Calculated properties

DD-r2SCAN predicts that Zn on Ge's site in rutile GeO2 (P42/mnm) (net spin 3 μB at charge +1 and 2 μB at charge 0) has a transition level ε(+/0) measured from the VBM of 0.51 eV and a transition level ε(+/0) measured down from the CBM of 4.49 eV.

LC-ωPBE-D3(BJ)/SMD//B3LYP-D4 with no outer waters predicts that the aqueous half-reaction [TeOF2(OH)3]⁻ + 2 H⁺ + 2 e⁻ ⇌ [TeF2(OH)3]⁻ + H2O (remark: the same calculation in ωB97M-V/SMD missed its lab check; the method's mean absolute error on like measurements is 0.44 V) has a standard reduction potential vs. SHE of 1.01 V.